[r²SCAN] ferrous pyrophosphate (Fe2P2O7) in C2/m: density ρ = 3.931 g/cm^3, mean nearest-neighbour (NN) spacing = 1.620 angstrom, unit cell dimension a = 6.527 angstrom, unit cell dimension b = 8.021 angstrom, unit-cell parameter c = 4.700 angstrom, lattice parameter β (conventional cell) = 101.2 degrees
[r²SCAN] RuGe in Pm-3m: density ρ = 10.57 g/cm^3, mean nearest-neighbour (NN) spacing = 2.607 angstrom, unit cell dimension a = 3.010 angstrom, mean distance between the germanium site and the 8 closest atoms = 2.607 angstrom
[r²SCAN] ordered GaSb0.5As0.5 in R3m, (2,2) superlattice: density ρ = 5.413 g/cm^3, mean nearest-neighbour (NN) spacing = 2.518 angstrom, unit cell dimension a = 4.178 angstrom, unit-cell parameter c = 40.93 angstrom, average distance from As to its 4 nearest neighbors = 2.511 angstrom, average distance from Sb to its 4 nearest neighbors = 2.608 angstrom
[r²SCAN] ScCuIn in F-43m: density ρ = 6.084 g/cm^3, mean nearest-neighbour (NN) spacing = 2.705 angstrom, unit cell dimension a = 6.247 angstrom, mean distance between the copper site and the 8 closest atoms = 2.705 angstrom
[r²SCAN] Ti2Pt2SiGe in P-4m2: density ρ = 9.439 g/cm^3, mean nearest-neighbour (NN) spacing = 2.551 angstrom, average distance from Ge to its 4 nearest neighbors = 2.583 angstrom, average distance from Si to its 4 nearest neighbors = 2.535 angstrom
[r²SCAN] In6Bi3Pt in Cm: density ρ = 8.711 g/cm^3, mean nearest-neighbour (NN) spacing = 2.855 angstrom, average distance from Bi to its 7 nearest neighbors = 3.256 angstrom, average distance from Pt to its 7 nearest neighbors = 2.731 angstrom
[r²SCAN] CuAlSO in P2/m: density ρ = 4.383 g/cm^3, mean nearest-neighbour (NN) spacing = 2.030 angstrom, unit cell dimension a = 5.331 angstrom, unit cell dimension b = 3.152 angstrom, unit-cell parameter c = 6.282 angstrom, lattice parameter β (conventional cell) = 95.91 degrees
[r²SCAN] AlNbO4 in Cmmm: density ρ = 4.932 g/cm^3, mean nearest-neighbour (NN) spacing = 1.939 angstrom, unit cell dimension a = 6.380 angstrom, unit cell dimension b = 6.499 angstrom, unit-cell parameter c = 2.986 angstrom, d_min(Al–any atom) = 1.931 angstrom
[r²SCAN] SnTaNbSO5 in Cm: density ρ = 5.587 g/cm^3, mean nearest-neighbour (NN) spacing = 1.988 angstrom, unit cell dimension a = 10.77 angstrom, unit cell dimension b = 3.818 angstrom, unit-cell parameter c = 8.483 angstrom, lattice parameter β (conventional cell) = 120.7 degrees
[GGA-PBEsol] K2NaInF6 in I4/m: density ρ = 3.514 g/cm^3, mean nearest-neighbour (NN) spacing = 2.226 angstrom, unit cell dimension a = 5.992 angstrom, unit-cell parameter c = 8.686 angstrom, mean distance between the potassium site and the 12 closest atoms = 3.036 angstrom
[r²SCAN] BeZn2S2Se in P3m1: density ρ = 4.147 g/cm^3, mean nearest-neighbour (NN) spacing = 2.242 angstrom, unit cell dimension a = 3.759 angstrom, unit-cell parameter c = 9.257 angstrom, mean distance between the beryllium site and the 4 closest atoms = 2.214 angstrom
[r²SCAN] MgNi2Al in P4/mmm: density ρ = 5.598 g/cm^3, mean nearest-neighbour (NN) spacing = 2.533 angstrom, unit cell dimension a = 4.173 angstrom, unit-cell parameter c = 2.874 angstrom, mean distance between the nickel site and the 8 closest atoms = 2.533 angstrom